DFT (r2SCAN) gives BaVMnP2 (I-4m2) (-1.5% biaxial strain in the (001) plane) (remark: doubtful) a net moment of 0.3 μB per atom.